Computed values

Calculations on a (001)-oriented slab of Sc3Se (around 8 angstroms thick, outermost scandium swapped out for aluminum) with mBEEF yield an E_vac − E_F of 4.20 eV.

Calculations on the Ba3Ti2O6 (101) surface (I4/mmm, No. 139) (film thickness 7.8 Å) with HSE06 yield an E_vac − E_F of 2.22 eV.

With PBEsol, we obtain for the La4Zn2In (0001) surface (R-3m, No. 166) (film thickness 8.4 Å) an E_vac − E_F of 2.44 eV.

Calculations on the HfNiAuAl (10-10) surface (P-3m1, No. 164) (film thickness 7.3 Å) with WC yield an E_vac − E_F of 3.91 eV.

Calculations on the (010) surface of VCoNi2Si5 (Imm2) (5.7 Å film) with TM yield an E_vac − E_F of 4.80 eV.

With r2SCAN+SOC, we obtain for the Mg6AuBi2 (10-10) surface (P-62m, No. 189) (film thickness 13.2 Å) an E_vac − E_F of 3.67 eV.

Calculations on the ScSbTe (010) surface (Pnma, No. 62) (film thickness 8.1 Å) with PBEsol yield an E_vac − E_F of 4.54 eV.

Calculations on the (100) surface of Ba2Mg6In (C2/m) (15.9 Å film) with PBEsol yield an E_vac − E_F of 2.73 eV.

With PBEsol, we obtain for the UCo (110) surface (I2_13, No. 199) (film thickness 8.8 Å) an E_vac − E_F of 3.47 eV.

With HSE06, we obtain for the (11-20) surface of SrNiAl2 (R-3m) (10.4 Å film) an E_vac − E_F of 3.58 eV.

With PBEsol, we obtain for a (10-10)-oriented slab of Sr6RhSb2 (~8 Å thick, indexed on the ordered crystal's axes, outermost Sr replaced by Ba) an E_vac − E_F of 2.20 eV.

With PBEsol, we obtain for the Ag7In3 (100) surface (C2/m, No. 12) (film thickness 21.9 Å) an E_vac − E_F of 4.20 eV.

With HSE06, we obtain for the (100) surface of Mg6AuGa (I4/mmm) (9.8 Å film) an E_vac − E_F of 3.79 eV.

With r2SCAN+SOC, we obtain for the (100) surface of Sr2Pd2Ag (P4/mbm) (14.8 Å film) an E_vac − E_F of 2.32 eV.

Calculations on the Ta2NbGe2 (100) surface (P4/mbm, No. 127) (film thickness 6.8 Å) with PBEsol yield an E_vac − E_F of 4.52 eV.

Calculations on the Ca2LaZn2Ga2 (11-20) surface (R-3m, No. 166) (film thickness 6.6 Å) with PBEsol yield an E_vac − E_F of 3.56 eV.

Calculations on the (10-11) surface of RuNi2Cu2 (R-3m) (6.6 Å film) with r2SCAN+SOC yield an E_vac − E_F of 4.70 eV.

With HSE06+D3(BJ), we obtain for a sheet of HfTaSe2Te2 (Cm) (1 layer) (remark: doubtful) an E_vac − E_F of 4.50 eV.

With PBEsol+SOC, we obtain for a (001)-oriented slab of SrMg6La5 (around 8 Å thick, {110} surface in the parent cubic setting) an E_vac − E_F of 3.38 eV.

Calculations on the Co3Pt5 (110) surface (P4/mmm, No. 123) (film thickness 7.6 Å) with BEEF-vdW yield an E_vac − E_F of 5.40 eV.

With r2SCAN+rVV10+SOC, we obtain for the Sc2PdAg (110) surface (Fm-3m, No. 225) (film thickness 7.0 Å) an E_vac − E_F of 3.60 eV.

Calculations on a (110)-oriented slab of CaPtZn3 (~10 Å thick ({112} of the parent tetragonal lattice), outermost Ca replaced by La) with PBEsol yield an E_vac − E_F of 3.28 eV.

Calculations on a (110) film of Ti2CO (about 8 Å thick, with Ni for the outermost Ti) with PBEsol yield an E_vac − E_F of 5.29 eV.

With HSE06, we obtain for a 2D sheet of Zr3TaSe8 an E_vac − E_F of 5.03 eV.